1. [Co(C₂H₇O₇P₂)(H₂O)₄]⁺ dissolved in water, octahedral, quartet, ligand bound by 2 phosphoryl O, protonated at alcohol O and phosphoryl O ×3; ligand, in any protonation state: 1-hydroxyethane-1,1-diphosphonate: ωB97M-V/SMD//B3LYP-D4 with no outer waters lowest Wiberg bond order from Co to the ligand's phosphoryl O 0.16, highest Wiberg bond order from Co to the ligand's phosphoryl O 0.19, smallest Wiberg bond order among the Co–OH2 bonds 0.12, maximum Co–OH₂ Wiberg bond index 0.17